First-principles data

Compound & Symmetry & Case & Theory & Result \\
\hline
(010)-oriented monoclinic MoTa3 surface & P21/m & 4.6 Å film & BEEF-vdW & WF 4.77 eV \\
monoclinic BaH4O2Br2 & C2/c & neutral oxygen vacancy, 36-atom cell, from the pure elements & PBEsol & E_f 3.57 eV \\
trigonal Hg4Cd2S5Te & P3 & - & Stillinger-Weber (force field) & shear modulus (VRH average) 26.50 GPa; Young's modulus E in the Hill approximation 69.49 GPa; stiffness matrix element C11 98.05 GPa; stiffness matrix element C12 44.08 GPa; stiffness matrix element C13 40.78 GPa; stiffness matrix element C33 104.3 GPa \\
Ca2Cu3ZnGe4 & P-4m2 & neutral Cu-on-Ge antisite (site 2 of 3), 30-atom cell & r2SCAN+SOC & near-Fermi-level density of states (DOS, window half-width ≈ 0.4 eV) 0.316 states/eV per atom \\